Simulation summary

When titanium(IV) oxide(H) is calculated with r2SCAN meta-GGA, the magnetic moment is 0.00 μB per atom.
We ran r2SCAN meta-GGA on ZnCo2O4 in Fd-3m and found that its magnetic moment is 0.00 μB per atom.
We ran r2SCAN meta-GGA on zinc-blende carborundum and found that its magnetic moment is 0.00 μB per atom.
When monoclinic TlGaO₃ in C2/m is calculated with r²SCAN+rVV10, the magnetic moment is 0.00 μB per atom.
We ran DFT (PBEsol) on Hf3V3BeGe2 in P-62m and found that its magnetic moment is 0.00 μB per atom.
When hexagonal Zr₂Ta₃Si in P6₃/mmc is calculated with r2SCAN meta-GGA, the magnetic moment is 0.00 μB per atom.
We ran r2SCAN meta-GGA on orthorhombic DyRu₂SiC in Cmcm (remark: 4f moments left out) and found that its magnetic moment is 0.00 μB per atom.
We ran BEEF-vdW on cubic Sc₆Al₂O in Fm3̄m and found that its magnetic moment is 0.00 μB per atom.
We ran r2SCAN meta-GGA on trigonal ZnCr₄AsS₄ in P3m1 (remark: the magnetic order is undecided) and found that its magnetic moment is 0.00 μB per atom.
When low-temperature tetragonal MgTi₂O₄ is calculated with r2SCAN meta-GGA, the magnetic moment is 0.00 μB per atom.
When tetragonal LaPtBeO in P4/nmm is calculated with DFT (PBEsol), the magnetic moment is 0.00 μB per atom.
We ran r2SCAN meta-GGA on Ca2Sb2O7 in Imma and found that its magnetic moment is 0.00 μB per atom.
We ran DFT (PBEsol) on tetragonal Li₂TaIr₄Al in P4/mmm and found that its magnetic moment is 0.00 μB per atom.
We ran r2SCAN meta-GGA on Zr6Re6AlSi5 in P-62c and found that its magnetic moment is 0.00 μB per atom.
We ran r2SCAN meta-GGA on WC-type niobium(III) nitride in P6̄m2 and found that its magnetic moment is 0.00 μB per atom.
When orthorhombic Sc₂B₂O in Amm2 is calculated with r2SCAN meta-GGA (remark: the magnetic order is undecided), the magnetic moment is 0.10 μB per atom.
When monoclinic GeSi₃O₈ in C2 is calculated with r2SCAN meta-GGA, the magnetic moment is 0.00 μB per atom.
When hexagonal Y₃CoNi₂Al₃ in P6̄2m is calculated with DFT (PBEsol), the magnetic moment is 0.00 μB per atom.
When hexagonal Hf₃B₂N₂ in P6₃/mmc is calculated with r2SCAN meta-GGA, the magnetic moment is 0.00 μB per atom.
When Sc3InO in P63/mmc is calculated with r2SCAN meta-GGA (remark: the magnetic order is undecided), the magnetic moment is 0.09 μB per atom.
When tetragonal Nb₅S₄ in I4/m is calculated with r2SCAN meta-GGA, the magnetic moment is 0.00 μB per atom.
We ran r2SCAN meta-GGA on CoRu7 in P-6m2 and found that its magnetic moment is 0.00 μB per atom.
We ran r2SCAN meta-GGA on tetragonal Pt₅InTe₂ in I4/mmm and found that its magnetic moment is 0.00 μB per atom.
We ran r2SCAN meta-GGA on tetragonal Mn₄Fe₁₀AlB₄ in P4̄2m and found that its magnetic moment is 1.79 μB per atom.